Computed values

Crystal & Space group & Case & Theory & Result & experimental value \\
\hline
Ga₃₅BSe₃₆ & P3m1 & - & HSE06+D3 & net spin moment 0.0 μB per atom & - \\
AgInTe₂ & P-4m2 & - & G0W0 with spin-orbit coupling & calculated E_gap 0.5 eV & AgInTe2 (I-42d): band gap 0.99 eV (300 K, indirect, absorption) \\
Cu₆InO₈ & Fm-3m & neutral vacant oxygen site, O-rich limit & r2SCAN & energy of formation 2.4 eV & - \\
CaMg4Sn2 & P42/mnm & - & r2SCAN & rigidity modulus 23 GPa; E 59 GPa & - \\
chalcopyrite MgSnAs2 & I-42d & (110) surface & r2SCAN & Ead (intact CH₄, r2SCAN) -0.14 eV & - \\
PtIn & C2/m & - & r2SCAN & volume per atom 19 Å3/atom & - \\
ScRuSn(001) & I4/mmm & - & PET-MAD & ΔE_ads of undissociated H₂ (relaxed and computed with an ML potential) -0.11 eV & - \\
CrTa₁₁N₁₂ & C2 & - & r2SCAN & net spin moment 0.0 μB per atom & - \\
1:2 ordered perovskite Ba₃CaNb₂O₉ & - & - & HSE06 & calculated E_gap 4.3 eV & - \\
Ti₃TaN₂(100) & Cmcm & - & r2SCAN & surface energy γ 2.5 J m⁻² & - \\
Mg₂OSe & I-42d & - & r2SCAN & bulk modulus B 78 GPa & - \\
Mg₂IrGe & P6₃/mmc & - & r2SCAN & rigidity modulus 65 GPa; E 163 GPa & - \\